With DFT-r2SCAN, we obtain for Cd substituting for Ga at an a-type threading edge dislocation (TED) in hexagonal gallium mononitride in #186 (Burgers vector 1/3⟨11-20⟩, line along [0001], glide plane (1-100), core structure: 5/7 ring, one defect per 10.4 Å of line) a nearest-neighbour distance of Cd in the bulk, charge state -1 of 2.18 angstrom and a Löwdin charge of Cd in the bulk, charge state -1 of 1.54 e.

Calculations on Cd on B's site at the As core of the 30° Shockley partial in BAs in F-43m (Burgers vector 1/6⟨112⟩, line along ⟨110⟩, glide plane (111), core structure: glide set, with its core atoms paired along the line, one defect per 13.5 Å of line) with DFT-r2SCAN yield a nearest-neighbour distance of Cd in the bulk, charge state -1 of 2.39 angstrom and a Löwdin charge of Cd in the bulk, charge state -1 of 1.34 e.